{"compound": "CdHgSe2", "space_group": "P3m1", "system": "2:2 superlattice", "method": "r²SCAN", "remark": "doubtful", "orientation-averaged phonon thermal conductivity at 300 K [W/m·K]": 0.975, "average lattice thermal conductivity of the isotopically pure crystal at 300 K [W/m·K]": 0.980}
{"compound": "PtAgGa6", "space_group": "P-6m2", "method": "GGA-PBEsol", "density of states within about 0.2 eV of the Fermi energy [states/eV per atom]": 0.362}